Simulation summary

DFT-r2SCAN predicts that Ti5Fe4Pt (P4/mmm) has a N_3d(E_F) of Ti in states/(eV·Ti atom) of 0.48, a N_3d(E_F) of Fe in states/(eV·Fe atom) of 0.61 and a N_5d(E_F) of Pt in states/(eV·Pt atom) of 0.30. DFT-r2SCAN gives hexagonal Ag3Bi (P6_3/mmc, hexagonal) a N_4d(E_F) of Ag in states/(eV·Ag atom) of 0.041, a N_6s(E_F) of Bi in states/(eV·Bi atom) of 0.037 and a N_6p(E_F) of Bi in states/(eV·Bi atom) of 0.54. DFT-r2SCAN predicts that tetragonal Fe2AuAl (P4mm, tetragonal) has a N_3d(E_F) of Fe in states/(eV·Fe atom) of 0.37, a N_5d(E_F) of Au in states/(eV·Au atom) of 0.080 and a N_3p(E_F) of Al in states/(eV·Al atom) of 0.21. DFT-r2SCAN gives tetragonal NbFe2Pt3 (P4/mmm, tetragonal) a N_4d(E_F) of Nb in states/(eV·Nb atom) of 0.57, a N_3d(E_F) of Fe in states/(eV·Fe atom) of 0.64 and a N_5d(E_F) of Pt in states/(eV·Pt atom) of 0.19.